Within GGA-PBE, Li₅Ti₄Ni₅Al₆ (I4̄m2) is found to have a V/N of 13.1 A^3/atom.
Li₃MnFe₄O₈ (P1) was studied in r²SCAN, where its V/N equals 11.2 A^3/atom.
Ba3AsI3 (R3c) was studied in r2SCAN+rVV10, where its V/N equals 40.2 A^3/atom.
Within HSE, K₇As₃ (R3̄m) is found to have a V/N of 35.5 A^3/atom.